Computed values

Crystal	Symmetry	System	Functional	Work function [eV]	experimental value
Tl2MgRh3O8 (0001) surface	P63/mmc	-	r²SCAN	4.49	-
V3AuC2 (0001) surface	P-3m1	-	r²SCAN	4.55	-
Pt3BiSb2 (010) surface	Cmcm	-	GGA-PBEsol	4.01	-
ScGe (010) surface	Cmcm	-	r²SCAN	2.78	-
ZrCo2Si2 (112) surface	P4/nmm	non-spin-polarized	r²SCAN	4.54	-
hcp Cu (10-10) surface	P63/mmc	-	r²SCAN	4.72	Cu (Fm-3m): work function 4.5 eV (approximate)
RhZnAl2 (116) surface	I4/mmm	-	r²SCAN	4.44	-
Ti7WRu6 (21-30) surface	R-3	-	r²SCAN	3.84	-